Formula, Space group, Theory, "Energy of mixing ΔE_mix (reference states: SrZrO3 and CaZrO3, both in space group Pnma) [meV per atom]"
Sr3CaZr4O12, "Pm, no. 6", PET-MAD-S 1.6 (machine-learned potential), 6.723